Calculated properties

| Crystal | Space group | System | Functional | Result |
|---|---|---|---|---|
| rhombohedral La₂CoNiO₆ | R3̄ | (112̄0) slab, 8.1 Å thin film | hybrid DFT (HSE06) | highest spin moment of any atom 2.868 μB |
| InSb | - | niobium-on-indium substitution, 1 of 16 replaced | PBEsol+DMFT | largest local d moment surviving at long times in the paramagnet 1.899 μB; maximum short-time (τ = 0) d-shell moment 2.390 μB |
| trigonal TiPt₃Si₆ | P3m1 | (112̄0) slab, 3.8 Å thin film | DFT (PBEsol) | work function Φ 4.78 eV |
| tetragonal WTiO₄ | I4₁md | (110) slab, 4.7 Å thin film | DFT (r2SCAN) | calculated energy band gap 0.00 eV |